Simulation summary

[r²SCAN + spin-orbit coupling] tetragonal As4CdGa2Sn [I-42m] (remark: The undoped crystal's own electrons and holes change the coefficient by 10 μV/K or more up to 10¹⁹ per cm³ at 600 K and up to 10¹⁹ at 900 K, and the second set's often at heavier doping and lower temperature too. Those values, of which some even have their sign reversed, hang on the gap, and on giving electrons and holes the same relaxation time. r2SCAN usually makes a gap too narrow. HSE06 gives these bands a gap of 0.57 eV): undoped Seebeck coefficient with scattering by density of states (300 K) = -308 μV/K, undoped Seebeck coefficient with scattering by density of states (600 K) = -139 μV/K, undoped Seebeck coefficient with scattering by density of states (900 K) = -92 μV/K
[r²SCAN + spin-orbit coupling] orthorhombic LaNO2Ti [I2_12_12_1]: undoped Seebeck coefficient with scattering by density of states (900 K) = -23 μV/K
[HSE06 + spin-orbit coupling] tetragonal BaP2Si2 [P4_2mc]: undoped Seebeck coefficient with scattering by density of states (900 K) = 683 μV/K
[r²SCAN + spin-orbit coupling] tetragonal Ag2MgSe4Sn [I-4] (remark: The undoped crystal's own electrons and holes change the coefficient by 10 μV/K or more up to 10¹⁹ per cm³ at 900 K, and the second set's often at heavier doping and lower temperature too. Those values hang on the gap, and on giving electrons and holes the same relaxation time. r2SCAN usually makes a gap too narrow. HSE06 gives these bands a gap of 1.27 eV): undoped Seebeck coefficient with scattering by density of states (600 K) = -613 μV/K, undoped Seebeck coefficient with scattering by density of states (900 K) = -395 μV/K
[r²SCAN + spin-orbit coupling] rhombohedral AsBiSe3 [R3m] (remark: The undoped crystal's own electrons and holes change the coefficient by 10 μV/K or more up to 10¹⁹ per cm³ at 600 K and up to 10²⁰ at 900 K, and the second set's often at heavier doping and lower temperature too. Those values, of which some even have their sign reversed, hang on the gap, and on giving electrons and holes the same relaxation time. r2SCAN usually makes a gap too narrow. HSE06 gives these bands a gap of 0.46 eV): undoped Seebeck coefficient with scattering by density of states (300 K) = -479 μV/K, undoped Seebeck coefficient with scattering by density of states (600 K) = -279 μV/K, undoped Seebeck coefficient with scattering by density of states (900 K) = -191 μV/K
[r²SCAN + spin-orbit coupling] hexagonal Ca6GaN5 [P6_3/mcm] (remark: The undoped crystal's own electrons and holes change the coefficient by 10 μV/K or more up to 10¹⁹ per cm³ at 900 K, and the second set's often at heavier doping and lower temperature too. Those values, of which some even have their sign reversed, hang on the gap, and on giving electrons and holes the same relaxation time. r2SCAN usually makes a gap too narrow. HSE06 gives these bands a gap of 1.63 eV): undoped Seebeck coefficient with scattering by density of states (600 K) = -860 μV/K, undoped Seebeck coefficient with scattering by density of states (900 K) = -554 μV/K
[r²SCAN + spin-orbit coupling] orthorhombic As2Ca2Mg [Cmc2_1]: undoped Seebeck coefficient with scattering by density of states (900 K) = -725 μV/K
[HSE06 + spin-orbit coupling] tetragonal BiKMg [P4/nmm]: undoped Seebeck coefficient with scattering by density of states (300 K) = -730 μV/K, undoped Seebeck coefficient with scattering by density of states (600 K) = -363 μV/K, undoped Seebeck coefficient with scattering by density of states (900 K) = -244 μV/K
[HSE06 + spin-orbit coupling] TaSe3 [P21/m]: undoped Seebeck coefficient with scattering by density of states (300 K) = -55 μV/K, undoped Seebeck coefficient with scattering by density of states (600 K) = -66 μV/K, undoped Seebeck coefficient with scattering by density of states (900 K) = -79 μV/K
[r²SCAN + spin-orbit coupling] monoclinic In3S6Sb [P2_1/m]: undoped Seebeck coefficient with scattering by density of states (900 K) = -795 μV/K
[HSE06 + spin-orbit coupling] BaBi2O5 [Cmcm]: undoped Seebeck coefficient with scattering by density of states (300 K) = -38 μV/K, undoped Seebeck coefficient with scattering by density of states (600 K) = -33 μV/K, undoped Seebeck coefficient with scattering by density of states (900 K) = -34 μV/K
[r²SCAN + spin-orbit coupling] NiPt2Se6 [C2/m] (remark: The undoped crystal's own electrons and holes change the coefficient by 10 μV/K or more up to 10²⁰ per cm³ at 300 K, up to 10²⁰ at 600 K and up to 10²¹ at 900 K, and the second set's often at heavier doping and lower temperature too. Those values, of which some even have their sign reversed, hang on the overlap, and on giving electrons and holes the same relaxation time. r2SCAN can close a real gap. HSE06 gives these bands a gap of 0.11 eV): undoped Seebeck coefficient with scattering by density of states (300 K) = 0 μV/K, undoped Seebeck coefficient with scattering by density of states (600 K) = 22 μV/K, undoped Seebeck coefficient with scattering by density of states (900 K) = 37 μV/K